First-principles data

MnRuCoGa (F-43m), (110) surface, 4.1 Å film | PBEsol | surface energy σ: 2.32 J/m²